First-principles data

Q: What does r2SCAN give for Sn₃CrZn₈O₂N₁₀(130) (space group Pc) (spin-paired calculation) (remark: may be polar)?
A: The surface energy σ is 1.22 J/m2.

Q: What does r2SCAN give for Ir₆NbLi(110) (space group Fm-3m)?
A: The surface energy σ is 2.64 J/m2.

Q: What does r2SCAN give for Na₃BSe₃(101) (space group P2₁/c)?
A: The surface energy σ is 0.27 J/m2.

Q: What does r2SCAN give for the (10-11) surface of CdAlSiAs3 (space group P31) (remark: may be polar)?
A: The surface energy σ is 0.82 J/m2.